First-principles data

vdW-DF2 run on Rb2NaInBr4 (space group P2/m) finished: computed smallest direct gap = 3.026 eV
PBEsol+DMFT run on MnCd3Se4 (space group P-42m), fixed MnHg3Se4 cell finished: largest lasting moment of a d shell in the paramagnet = 4.822 μB, largest instantaneous moment of a d shell = 4.841 μB